First-principles data

| Crystal | Space group | Case | Method | Result |
|---|---|---|---|---|
| HfTiSi2 | P21/m | (110) surface, 12.0 Å film | PW91 | density of states within about 0.2 eV of the Fermi energy 0.637 states/eV per atom |
| ordered Hf0.5Ti0.5O2 | C2/m | - | DFT-PBE | closest atom–atom distance 1.871 Å |